{"compound": "monoclinic Pb2GdSbO6", "space_group": "C2/m, No. 12", "method": "r2SCAN meta-GGA", "net magnetic moment μ [μ_B/atom]": 0.70}
{"compound": "orthorhombic Y2CuAs", "space_group": "Amm2, No. 38", "method": "r2SCAN meta-GGA", "net magnetic moment μ [μ_B/atom]": 0.23}
{"compound": "monoclinic Ba2NpF8", "space_group": "C2/m, No. 12", "method": "r2SCAN+U", "net magnetic moment μ [μ_B/atom]": 0.27}
{"compound": "rhombohedral Fe2Sn(PO4)3", "space_group": "R-3c, No. 167", "method": "r2SCAN+U", "net magnetic moment μ [μ_B/atom]": 0.00}
{"compound": "tetragonal CrMnGa", "space_group": "I4mm, No. 107", "method": "r2SCAN meta-GGA", "net magnetic moment μ [μ_B/atom]": 0.00}
{"compound": "tetragonal Y12Al7P", "space_group": "I4/mcm, No. 140", "method": "r2SCAN meta-GGA", "net magnetic moment μ [μ_B/atom]": 0.06}
{"compound": "orthorhombic Sc3Hf3FeTe2", "space_group": "Amm2, No. 38", "method": "r2SCAN meta-GGA", "net magnetic moment μ [μ_B/atom]": 0.15}
{"compound": "monoclinic CuCd2Cl6", "space_group": "C2/m, No. 12", "method": "r2SCAN+rVV10", "net magnetic moment μ [μ_B/atom]": 0.11}
{"compound": "rhombohedral Cs2V3MoF12", "space_group": "R-3m, No. 166", "method": "r2SCAN+U", "net magnetic moment μ [μ_B/atom]": 0.61}
{"compound": "tetragonal Ni6AlGe", "space_group": "P4/mmm, No. 123", "method": "r2SCAN meta-GGA", "net magnetic moment μ [μ_B/atom]": 0.16}
{"compound": "orthorhombic Sc3Co2Ge3", "space_group": "Cmcm, No. 63", "method": "r2SCAN meta-GGA", "net magnetic moment μ [μ_B/atom]": 0.00}
{"compound": "K3PbMn2F9", "space_group": "P-3m1", "method": "r2SCAN+U", "net magnetic moment μ [μ_B/atom]": 0.00}
{"compound": "monoclinic Cu4FeGe2S7", "space_group": "C2, No. 5", "method": "r2SCAN meta-GGA", "net magnetic moment μ [μ_B/atom]": 0.00}
{"compound": "Na3CoIn3O8", "space_group": "R-3m", "method": "r2SCAN+U", "net magnetic moment μ [μ_B/atom]": 0.07}
{"compound": "orthorhombic La7Pt2Te2", "space_group": "Imm2, No. 44", "method": "r2SCAN meta-GGA", "net magnetic moment μ [μ_B/atom]": 0.01}
{"compound": "rhombohedral Mg2MnHfO6", "space_group": "R3, No. 146", "method": "r2SCAN+U", "net magnetic moment μ [μ_B/atom]": 0.30}
{"compound": "monoclinic NaVSe2F2", "space_group": "P21, No. 4", "method": "r2SCAN meta-GGA", "net magnetic moment μ [μ_B/atom]": 0.00}
{"compound": "Co5Al2GeB2", "space_group": "P4/mbm", "method": "r2SCAN meta-GGA", "net magnetic moment μ [μ_B/atom]": 0.16}
{"compound": "Ba2Cu3F12", "space_group": "P-1", "method": "r2SCAN meta-GGA", "net magnetic moment μ [μ_B/atom]": 0.00}
{"compound": "orthorhombic Fe4B3", "space_group": "Pnma, No. 62", "method": "r2SCAN meta-GGA", "net magnetic moment μ [μ_B/atom]": 1.22}
{"compound": "LaPu2O6", "space_group": "Immm", "method": "r2SCAN meta-GGA", "net magnetic moment μ [μ_B/atom]": 0.00}
{"compound": "triclinic Ni8Pt6Cu", "space_group": "P-1, No. 2", "method": "r2SCAN meta-GGA", "net magnetic moment μ [μ_B/atom]": 0.57}
{"compound": "Ba9Ga4", "space_group": "I4/m", "method": "r2SCAN meta-GGA", "net magnetic moment μ [μ_B/atom]": 0.04}
{"compound": "tetragonal YSc2Mg5", "space_group": "I4/mmm, No. 139", "method": "r2SCAN meta-GGA", "net magnetic moment μ [μ_B/atom]": 0.08}